First-principles data

formula	system	functional	remark	log10(θ) at adsorption-desorption equilibrium for the intact molecule, 250 °C, reactions ignored
amorphous SiO2 with 4.1 OH/nm²	bis(ethylcyclopentadienyl)ruthenium adsorbed on a full inhibitor layer of acetic acid (bound by AcOH + OH* → C2H3O2* + H2O; 3.4 per nm²), cell footprint 1.45 nm², gas pressure set to 10 Pa	transition-state theory on r2SCAN+rVV10	not checked against measurements; one patch of a glass that a learned potential made; the slab has a lower form; with estimated vibrations	-7.4
amorphous HfO2 with 6.7 OH/nm²	HfCl4 adsorbed on a full inhibitor layer of benzenethiol (bound by PhSH + OH* → C6H5S* + H2O; 4.2 per nm²), less one molecule per cell,, cell footprint 1.19 nm², gas pressure set to 10 Pa	transition-state theory on r2SCAN+rVV10	not checked against measurements; one patch of a glass that a learned potential made; with estimated vibrations	-2.6
amorphous Al2O3 with 7.2 OH/nm²	tetrakis(dimethylamido)molybdenum adsorbed on a full inhibitor layer of aniline (bound by aniline + OH* → C6H6N* + H2O; 4.5 per nm²), less one molecule per cell,, cell footprint 1.11 nm², gas pressure set to 10 Pa	transition-state theory on r2SCAN+rVV10	not checked against measurements; one patch of a glass that a learned potential made; the slab has a lower form; with estimated vibrations	-9.0
pristine Cu(111)	HfCl4 adsorbed on a full inhibitor layer of acetic acid (bound by AcOH → C2H3O2* + ½ H2; 6.7 per nm²), less one molecule per cell,, cell footprint 1.48 nm², gas pressure set to 10 Pa	transition-state theory on optB88-vdW//r2SCAN+rVV10	not checked against measurements; the inhibitors move aside, over an unknown barrier; with estimated vibrations	0.0
TiN(111) ending in a complete oxygen layer at the would-be nitrogen sites, with every third O atom bonded to H	trichloro(cyclopentadienyl)hafnium adsorbed, cell footprint 0.93 nm², gas pressure set to 10 Pa	transition-state theory on r2SCAN+rVV10	not checked against measurements	-5.9
bare Ru(0001)	HfCl4 adsorbed on a full inhibitor layer of hexanethiol (bound by HexSH → C6H13S* + ½ H2; 5.7 per nm²), 1.57 nm² cell, gas at 10 Pa	transition-state theory on r2SCAN+rVV10	not checked against measurements; with estimated vibrations	-10.7
a-Si3N4 surface bearing 4.3 NH2 groups and 4.3 NH groups per nm²	ethanol adsorbed, cell footprint 1.16 nm², gas pressure set to 10 Pa	transition-state theory on optB88-vdW//r2SCAN+rVV10	not checked against measurements; one patch of a glass that a learned potential made; the slab has a lower form	-4.4
pristine W(110)	pentakis(dimethylamido)tantalum adsorbed on a full inhibitor layer of acetylacetone (enol) (bound by Hacac → C5H7O2* + ½ H2; 2.7 per nm²), cell footprint 1.48 nm², gas pressure set to 10 Pa	transition-state theory on rev-vdW-DF2//r2SCAN+rVV10	not checked against measurements; with estimated vibrations	-10.3